DFT results

With r²SCAN, we obtain for half-Heusler BiNiDy an avg. Bader vol. (Dy) of 17.3 Å^3, an avg. Bader vol. (Ni) of 17.4 Å^3 and an avg. Bader vol. (Bi) of 31.7 Å^3.

With r2SCAN+rVV10, we obtain for Sb₁₇S₂₇ in P1, triclinic an avg. Bader vol. (Sb) of 21.4 Å^3 and an avg. Bader vol. (S) of 27.7 Å^3.